First-principles data

Calculations on the (0001) surface of CsLa5H5S4 (R3m) (another cut) with r2SCAN meta-GGA yield a specific surface energy of 0.85 J/m2.
With GGA-PBE, we obtain for the (0001) surface of Ni3S4 (P-3m1) (no spin) a specific surface energy of 0.01 J/m2.
Calculations on the (103) face of Zr2HgH2 (I4/mmm, no. 139) with r2SCAN+rVV10 yield a specific surface energy of 1.69 J/m2.
Calculations on the (201) surface of MgSnI4 (C2/m) with vdW-DF-cx yield a specific surface energy of 0.20 J/m2.